Simulation summary

- low-density amorphous InGaZnO4 (4.75 g/cm³), O atom (bonded to 2 In and 1 Ga; to 3 In and 1 Ga without the defect; 2.51 Å from the defect) at an O vacancy holding two H (charge +2; as one H on metal and a hydroxyl; the missing O was bonded to 2 In and 1 Ga; nearest metals Ga at 1.7 Å, In at 2.0 Å, In at 2.3 Å, In at 3.6 Å and Zn at 4.6 Å): r²SCAN (remark: not checked against measurements; a learned potential made the glass; without the cell's charged background, about 0.2 eV higher per unit of positive charge; with the core hole its sign may differ) initial-state contribution to the O 1s binding energy shift from the average over O atoms in the defect-free film -0.03 eV, change in the atom's initial-state O 1s binding energy on introducing the defect 0.44 eV